Computed values

rev-vdW-DF2 gives solid C8H20O2Si (SMILES CC(C)(C)[Si](O)(O)C(C)(C)C) (molecular crystal, space group C2/c, 8 formula units per primitive cell) a calculated density of 1.130 g cm⁻³ and a lattice constant along the unique axis of 10.372 Å.

r²SCAN+rVV10 gives monoclinic Hf₀.₇₅Zr₀.₂₅O₂, space group P21/c, doped with aluminum (6.25% of cation sites) and containing 1.56% compensating oxygen vacancies (stress-free, one quasi-random Hf23Zr7Al2O63 cell) a crystal density of 8.809 g cm⁻³ and an effective IR-active phonon frequency of 347 cm-1.

DFT (PBEsol) predicts that aluminum atoms randomly occupying silicon lattice sites in NiSi₂ (space group Fm3̄m, no. 225) (5.8 per 100 lattice sites, or 9% of the Si sites) has a crystal density of 4.85 g cm⁻³ and a volume dilatation referred to a perfect lattice of as many sites (uncertain by no less than 0.5 percentage points) of 0.1 %.

DFT (PBEsol) gives a-Ru₄₅Ta₃₀N₂₅ (melt-quenched) (remark: a learned potential made the glass) a volumetric mass density of 13.0 g cm⁻³.

rev-vdW-DF2 gives solid Os(C17H29)(CO)2H (C17H29 has SMILES CC(C)c1c[c-](C(C)C)c(C(C)C)c1C(C)C) (molecular crystal, space group C2/c, 4 formula units per primitive cell, hypothetical packing copied from the Ru analogue, an ordered model of a disordered crystal) a calculated density of 1.725 g cm⁻³, a lattice constant along the unique axis of 15.879 Å and a lowest zone-center optical phonon frequency of 28 cm-1.

DFT (PBEsol) gives randomly placed Cu atoms on Ni sites in NiAl (space group Pm-3m) (11.8 per 100 lattice sites, or 24% of the Ni sites) a crystal density of 6.03 g cm⁻³ and a volume dilatation referred to a perfect lattice of as many sites (uncertain by no less than 0.5 percentage points) of 2.4 %.

DFT (PBEsol) gives a random distribution of interstitial oxygen in Mo₃Si (space group Pm3̄n, no. 223) (6.2 per 100 lattice sites) (remark: the interstitials may not be on their most stable site; not fully relaxed) a crystal density of 8.95 g cm⁻³ and a volume dilatation referred to a perfect lattice of as many sites (uncertain by no less than 0.5 percentage points) of 4.0 %.

r²SCAN+rVV10 predicts that polar orthorhombic HfO₂ (space group Pca2_1) with 3.12% of the cations replaced by La and 1.56% of the anions replaced by H (stress-free, one quasi-random Hf31LaO63H cell) has a crystal density of 10.378 g cm⁻³ and an effective IR-active phonon frequency of 311 cm-1.

r²SCAN+rVV10 predicts that tetragonal (P42/nmc) ZrO2 with Sn on 6.25% of the cation sites (clamped to the polar phase's (111) plane at -2% biaxial strain, in its own lowest orientation, one quasi-random Zr30Sn2O64 cell) has a crystal density of 6.175 g cm⁻³ and an effective IR-active phonon frequency of 200 cm-1.

DFT (PBEsol) gives zirconium atoms randomly occupying titanium lattice sites in TiSi₂ (space group Fddd, no. 70) (11.9 per 100 lattice sites, or 36% of the Ti sites) a crystal density of 4.50 g cm⁻³ and a volume dilatation referred to a perfect lattice of as many sites (uncertain by no less than 0.5 percentage points) of 6.6 %.

r²SCAN+rVV10 predicts that P42/nmc-phase Hf₀.₅Zr₀.₅O₂ whose cation sites are 6.25% Al and whose anion sites are 3.12% F (stress-free, one quasi-random Hf15Zr15Al2O62F2 cell) has a crystal density of 8.023 g cm⁻³ and an effective IR-active phonon frequency of 204 cm-1.

rev-vdW-DF2 gives solid Ta(C5H15N2Si)2(NHtBu)(NtBu) (C5H15N2Si has SMILES CN(C)[N-][Si](C)(C)C) (molecular crystal, space group P21/c, 4 formula units per primitive cell, hypothetical packing copied from the Nb analogue, an ordered model of a disordered crystal) a calculated density of 1.418 g cm⁻³ and a lattice constant along the unique axis of 29.853 Å.

r²SCAN+rVV10 gives polar orthorhombic (Pca21) ZrO2 with Ho on 12.5% of the cation sites and compensating vacancies on 3.12% of the O sites (stress-free, one quasi-random Zr28Ho4O62 cell) (remark: a more distorted form of the stress-free polar phase is lower) a crystal density of 6.288 g cm⁻³ and an effective IR-active phonon frequency of 288 cm-1.

r²SCAN+rVV10 gives P42/nmc-phase HfO₂ whose cation sites are 12.5% V and whose anion sites are 6.25% N (stress-free, one quasi-random Hf28V4O60N4 cell) (remark: the tetragonal cell is distorted, and is tetragonal only on average) a crystal density of 9.765 g cm⁻³ and an effective IR-active phonon frequency of 247 cm-1.

r²SCAN+rVV10 gives polar orthorhombic (Pca21) ZrO2 with Ba on 6.25% of the cation sites and Ta on 12.5% of the cation sites (stress-free, one quasi-random Zr26Ta4Ba2O64 cell) a crystal density of 6.612 g cm⁻³ and an effective IR-active phonon frequency of 287 cm-1.

rev-vdW-DF2 predicts that solid Mn(C4H11NO)(acac)2 (C4H11NO has SMILES CN(C)CCO) (molecular crystal, space group P-1, 2 formula units per primitive cell) has a calculated density of 1.329 g cm⁻³ and a lowest zone-center optical phonon frequency of 34 cm-1.